Computed values

crystal  space group  case  method  remark  result
elementary step TaBr5* → TaBr4* + Br* on the Si termination of TaSi2(10-12) at 7.9 nm⁻² Cl precoverage  -  supercell area of 1.53 nm²  RPBE//rev-vdW-DF2  the surface itself rearranges; the layer rearranges into a lower form than its reference; counts from the reactant's rearranged layer; the top may be too high, as its layer is in a higher form than the reactant's; may include a further rebuilding of the surface; the reactant is unbound in this method, so this means little  activation energy (Ea) relative to the adsorbed reactant state 1.32 eV
β-Si3N4(10-10) with 4.5 NH2 and 4.5 NH per nm²  -  band of the N-H stretch of NH bonded to two Si (2 modes per cell) at the reacting site after the step N-H* + HfCl4 → N-HfCl3* + HCl, 1.3 nm² cell  DFT-PBEsol  not checked against measurements; the product may have lower forms  out-of-plane IR intensity per cell 8.3 km/mol
HZO  #7  complex of Ga replacing Hf and W replacing Hf, polar orthorhombic phase, Hf and Zr in alternate (001) planes, charge -2, spin 3/2, about C1 symmetry, nucleus: Zr with 7 O at 2.04 to 2.25 Å, 3.43 Å from the atom with the most spin  r2SCAN on HSE06 geometries  hardly checked against measurements for such a metal; the isotropic part lacks core polarization; in a test radical the isotropic part was over 25% off the all-electron value  anisotropic component (A∥ − A_iso)/2 of the ⁹¹Zr hyperfine tensor 0.28 MHz
(100) face of Si0.5Ge0.5, 2×1 reconstructed and covered with one hydrogen per dimer atom, after gaining 3.3 HCl units per square nanometer  -  recoil ejection of Cl from the surface, 4.246 eV Cl recoil perpendicular to and away from the surface, outermost site, 1 Cl–Si surface bond, cell area 1.22 nm², 0 K, one run  r2SCAN molecular dynamics  -  potential energy gained by the system at time 10.69 fs 0.54 eV; potential energy gained by the system at time 23.46 fs 1.35 eV; potential energy gained by the system at time 38.86 fs 1.98 eV; potential energy gained by the system at time 78.46 fs 2.59 eV; potential energy gained by the system at time 135.66 fs 3.14 eV
Si2N2O  Cmc21  Al on Si's site next to Al on Si's site, charge 0, C1 symmetry, local vibrational mode: the 2nd highest of 2, mainly a stretch of N-Al, in a phonon gap  DFT (r2SCAN)  may lie within the host's longitudinal optical band  mode kinetic energy fraction on N at 1.86 Å from the defect's Al 0.68; fraction of the mode's kinetic energy localized on the defect's Al atom 0.11; kinetic energy distribution (KED) fraction for one aluminum atom in the vicinity of the defect 0.10
polar orthorhombic (Pca21) Hf0.5Zr0.5O2 with Lu on 6.25% of the cation sites and compensating vacancies on 1.56% of the O sites  -  (111) film at -2% biaxial strain, one quasi-random Hf15Zr15Lu2O63 cell, lowest unconstrained path found for polarization reversal in 32 formula units  DFT (LDA)  not checked against measurements  energy barrier for polarization reversal 33.1 meV per formula unit
4H-SiC (P63mc) with a substitutional O concentration of 1.3×10²¹/cm³ (2.78% of C lattice sites)  -  periodic supercell, dopant charge state q = 0, k site next to 4 Si, undoped r2SCAN cell parameters, site point group Cs, SOC not included  LAK on r2SCAN geometries  not checked against measurements; another form is close in energy, and other methods may prefer it; one dopant per cell can't show mixed charge states  host-band free-carrier count per dopant 0.00
wet chemical oxidation of the Si-Si bond of Si(SiH3)(OH)2-SiH3 (Si cluster model) with aqueous H2O2  -  6 additional explicit water molecules, 1 M etchant, stepwise oxidation, alternative to the lowest pathway found  LC-ωPBE-D3(BJ)/SMD//B3LYP-D4  this method missed its lab check  largest free energy barrier at 25 °C measured from the reactants or any preceding minimum 116.1 kJ/mol